Calculated properties

A (1 1 1)-oriented surface of L12 Ni₃Co was studied in r²SCAN (remark: on (111), next to Co and Ni), where its r2SCAN energy of H₂S fragments coadsorbed on neighboring sites equals -1.63 eV.